First-principles data

When interstitial Sr in amorphous Al2O3 (E_F at midgap) is calculated with r²SCAN (remark: not checked against measurements; a learned potential made the glass), the minimum-energy charge state q is 2 e.
When a Zn atom (bonded to 4 O; 3.68 Å from the defect) at an O vacancy (charge 0; the missing O was bonded to 3 In; nearest metals In at 1.6 Å, In at 2.0 Å, In at 2.3 Å, In at 3.6 Å and In at 3.6 Å) in amorphous In-Zn mixed oxide with a molar In-to-Zn ratio of 2:1 is calculated with r²SCAN (remark: such values missed their lab check; a learned potential made the glass; it may ionize in a larger cell), the ⁶⁷Zn quadrupolar coupling constant C_Q is 24.7 MHz and the electric field gradient asymmetry parameter is 0.58.
When the short-circuited TiC(111)/wz-Al0.67Sc0.33N(0001)/TiC(111) heterostructure with each electrode terminated by its Ti plane (thickness = 8 cation planes, lower-concentration cation in ordered zigzag chains, misfit strain applied to the rock-salt TiC electrodes, abrupt interfaces and a single domain assumed) is calculated with HSE06 band edges on the r²SCAN+rVV10 line-up (remark: this method missed its lab check; the electrode is strained by up to 7.1%; a band edge is near the Fermi level in r2SCAN+rVV10, so carriers may spill into the film), the electron injection barrier at the electrode from which the polarization points away is 0.99 eV, the φ_Bn at the interface where P points from the film into the electrode is 0.54 eV, the E_F − E_V at the interface that the polarisation points away from is 3.13 eV and the p-type Schottky barrier with polarisation pointing towards the interface is 3.59 eV.
We ran r²SCAN on an In atom (bonded to 7 O at 2.12 to 2.40 Å) in amorphous In-Ga mixed oxide with a molar In-to-Ga ratio of 1:1 (defect-free quenched configuration #4) (remark: such values missed their lab check, which had only other elements; a learned potential made the glass) and found that its nuclear quadrupole interaction constant C_Q(¹¹⁵In) is -187 MHz and its electric field gradient asymmetry parameter is 0.52.